Computed values

| formula | space group | case | method | remark | result |
|---|---|---|---|---|---|
| wurtzite GaN | P63mc | P on N's site, net spin 1 μB at charge +1 and 0 μB at charge 0 | r2SCAN meta-GGA | one charge would lose its carrier to a band; depends on the cell's size; such values missed their lab check | relaxation energy (charge +1, from the geometry of charge 0) 0.19 eV; Huang Rhys factor (charge +1, from the geometry of charge 0) 3.1; effective phonon energy (charge +1, along the +1/0 configuration coordinate) 28 meV; relaxation energy (charge 0, from the geometry of charge +1) 0.22 eV; Huang Rhys factor (charge 0, from the geometry of charge +1) 3.5; effective phonon energy (charge 0, along the +1/0 configuration coordinate) 38 meV |
| 4H-silicon carbide | P63mc | point defect F(C), at a cubic (k) C lattice site, total spin moment 0 μB in the +1 charge state and 1 μB in the 0 charge state | DD-r2SCAN | such values missed their lab check | relaxation energy (charge +1, from the geometry of charge 0) 0.87 eV; Huang Rhys factor (charge +1, from the geometry of charge 0) 15; effective phonon energy (charge +1, along the +1/0 configuration coordinate) 53 meV; effective phonon energy (charge 0, along the +1/0 configuration coordinate) 38 meV; emission width at 0 K (hole capture at charge 0) 0.45 eV |
| beta-Si3N4 | P63/m | Mg on Si's site next to a vacancy of N, on the N site with 3 Si neighbours at a mean 1.73 Å, net spin 0 μB at charge +1 and 1 μB at charge 0 | HISS | one charge is never the lowest (negative U); such values missed their lab check | relaxation energy (charge +1, from the geometry of charge 0) 1.87 eV; Huang Rhys factor (charge +1, from the geometry of charge 0) 55; effective phonon energy (charge +1, along the +1/0 configuration coordinate) 31 meV; relaxation energy (charge 0, from the geometry of charge +1) 2.19 eV; Huang Rhys factor (charge 0, from the geometry of charge +1) 48; effective phonon energy (charge 0, along the +1/0 configuration coordinate) 43 meV |
| monoclinic hafnia | P21/c | point defect N(i), total spin moment of 0 μB in the +1 charge state and 1 μB in the 0 charge state, with a metastable structure in the 0 charge state | HISS | depends on the cell's size; such values missed their lab check | relaxation energy (charge +1, from the geometry of charge 0) 1.09 eV; Huang Rhys factor (charge +1, from the geometry of charge 0) 26; effective phonon energy (charge +1, along the +1/0 configuration coordinate) 35 meV; effective phonon energy (charge 0, along the +1/0 configuration coordinate) 32 meV |
| alpha-quartz SiO2 | P3221 | Ir on Si's site, net spin 2 μB at charge -3 and 1 μB at charge -4 | HISS | the spin is unsure; an unsure charge correction; such values missed their lab check | relaxation energy (charge -3, from the geometry of charge -4) 1.04 eV; Huang Rhys factor (charge -3, from the geometry of charge -4) 25; effective phonon energy (charge -3, along the -3/-4 configuration coordinate) 31 meV; relaxation energy (charge -4, from the geometry of charge -3) 1.07 eV; Huang Rhys factor (charge -4, from the geometry of charge -3) 27; effective phonon energy (charge -4, along the -3/-4 configuration coordinate) 31 meV |
| diamond cubic silicon | Fd-3m | (C(Si)–Au(Si)) defect complex, spin state with total moment 0 μB for defect charge +1 and 1 μB for defect charge 0 | DD-r2SCAN | such values missed their lab check | relaxation energy (charge +1, from the geometry of charge 0) 0.09 eV; Huang Rhys factor (charge +1, from the geometry of charge 0) 4.5; effective phonon energy (charge +1, along the +1/0 configuration coordinate) 20 meV; relaxation energy (charge 0, from the geometry of charge +1) 0.10 eV; Huang Rhys factor (charge 0, from the geometry of charge +1) 4.7; effective phonon energy (charge 0, along the +1/0 configuration coordinate) 21 meV |
| β-Ga2O3 | C2/m | Li on Ga's site, on the Ga site with 4 O neighbours at a mean 1.84 Å, net spin 1 μB at charge -1 and 0 μB at charge -2, in a metastable form at charge -2 | HISS | such values missed their lab check | relaxation energy (charge -1, from the geometry of charge -2) 1.47 eV; Huang Rhys factor (charge -1, from the geometry of charge -2) 35; effective phonon energy (charge -1, along the -1/-2 configuration coordinate) 38 meV; relaxation energy (charge -2, from the geometry of charge -1) 1.54 eV; Huang Rhys factor (charge -2, from the geometry of charge -1) 33; effective phonon energy (charge -2, along the -1/-2 configuration coordinate) 42 meV |
| α-Al2O3 | R-3c | Cr on Al's site, net spin 2 μB at charge +1 and 3 μB at charge 0 | r2SCAN meta-GGA | such values missed their lab check | relaxation energy (charge +1, from the geometry of charge 0) 0.99 eV; Huang Rhys factor (charge +1, from the geometry of charge 0) 11; effective phonon energy (charge +1, along the +1/0 configuration coordinate) 80 meV; relaxation energy (charge 0, from the geometry of charge +1) 1.07 eV; Huang Rhys factor (charge 0, from the geometry of charge +1) 12; effective phonon energy (charge 0, along the +1/0 configuration coordinate) 83 meV |
| monoclinic InGaZnO4 (IGZO) | P2/m | (Va(O)–Sn(In)) defect complex, In and O sites in an ordered cation arrangement, the In site with 6 O neighbours (mean distance 2.19 Å), the O site with 3 In + 1 Zn (mean distance 2.12 Å), net moment of 1 μB in charge state +2 and 0 μB in charge state +1 | DD-r2SCAN | one charge is never the lowest (negative U); the pair isn't bound at some charges; such values missed their lab check | relaxation energy (charge +2, from the geometry of charge +1) 1.11 eV; Huang Rhys factor (charge +2, from the geometry of charge +1) 41; effective phonon energy (charge +2, along the +2/+1 configuration coordinate) 23 meV; relaxation energy (charge +1, from the geometry of charge +2) 0.98 eV; Huang Rhys factor (charge +1, from the geometry of charge +2) 35; effective phonon energy (charge +1, along the +2/+1 configuration coordinate) 23 meV |